Simulation summary

1. thermal ALD cycle Mo(CO)6 / purge / NH3 / purge for Mo on Mo(110), doses: 10 Pa for 2 s then 100 Pa for 10 s, with 5 s purges: a mean-field microkinetic model on r2SCAN+rVV10//rev-vdW-DF2 (worse than guessing on published processes) (remark: this model missed its lab check; the model has no sink for the precursor's carbon, so any that stays limits growth; saturation is unsure, as dense layers rebuild the surface; unlimited, CVD-like growth from an endless supply of gas, with solid C favoured) net areal density of Mo atoms added per cycle at 200 °C 4.4 atoms/nm², net areal density of Mo atoms added per cycle at 400 °C 20000 atoms/nm²
2. MoI$_4$/SiH$_3$N(CH$_3$)$_2$ thermal ALD of MoSi$_2$ on Mo/Si-terminated tetragonal MoSi$_2$(110), doses: 10 Pa for 2 s then 100 Pa for 10 s, with 5 s purges: a mean-field microkinetic model on rev-vdW-DF2 (worse than guessing on published processes) (remark: this model missed its lab check; growth from the precursor alone may be false; some by-products' volatility is assumed; saturation is unsure, as dense layers rebuild the surface; by-products leave only because the model's crowding weakens their binding; self-limited growth, with solid C favoured; not yet steady; the outcome rests on a by-product's vapour pressure, which is very unsure) net areal density of Mo atoms added per cycle at 400 °C 2.6 atoms/nm², net areal density of Si atoms added per cycle at 400 °C 5.3 atoms/nm²